Simulation summary

formula; space group; theory; remark; result
cubic Al(100) contact on cubic ZnGa₂O₄(110); -; r2SCAN+rVV10 with HSE06 band edges; this method failed a lab check: a barrier's change between two metals on one substrate; "Schottky barrier height for electrons 0.0790 eV; Schottky barrier height for holes 4.34 eV"
W5O12; Aem2; HSE06; -; calculated smallest direct gap 0.26 eV
cubic NiSi₂(111) on a cubic C(111) substrate; -; r2SCAN+rVV10; -; closest atomic contact across the interface 1.93 Å
cubic TbZn(100) on a monoclinic InTaO₄(010) substrate; -; r2SCAN+rVV10; -; "closest atomic contact across the interface 2.28 Å; interfacial dipole energy -0.173 eV"
cubic SrSe(100) on an orthorhombic Te₂SO₇(010) substrate; -; r2SCAN+rVV10; -; "work per unit area to separate the interface into two free surfaces 0.232 J/m2; closest atomic contact across the interface 2.58 Å; interfacial dipole energy -0.0287 eV"
tetragonal MgF₂(100) on a monoclinic Ga₂O₃(100) substrate; -; r2SCAN+rVV10; -; "work per unit area to separate the interface into two free surfaces 0.734 J/m2; closest atomic contact across the interface 1.95 Å; interfacial dipole energy 1.20 eV"
ordered MgTe₀.₁₂₅S₀.₈₇₅; F-43m; r2SCAN; -; bulk modulus 56 GPa
orthorhombic SrSnO₃(010) on a cubic MgO(100) substrate; -; r2SCAN+rVV10; -; "work per unit area to separate the interface into two free surfaces 2.36 J/m2; closest atomic contact across the interface 2.07 Å; interfacial dipole energy 0.639 eV"
Al₃Tc in contact with a-SiO₂; -; r2SCAN; a learned potential made the glass; "Φm,eff 3.98 eV; Φm of the separated electrode 4.11 eV; work of adhesion Wad for rigid separation 0.770 J/m2"
LaYScAlO6; P42; r2SCAN; -; ΔHf -3.70 eV/atom
InOSc₃; Pm-3m; r2SCAN; -; "mass density 5.06 g/cm³; energy above the lowest-energy combination of other phases -25 meV/atom; cohesive energy Ec 5.08 eV/atom; total density of states (TDOS) at EF 0.65 per eV per atom"
rhombohedral CdCl₂(0001) on a monoclinic PbTi₃O₇(001) substrate; -; r2SCAN+rVV10; -; "work per unit area to separate the interface into two free surfaces 0.369 J/m2; closest atomic contact across the interface 2.79 Å; interfacial dipole energy -0.667 eV"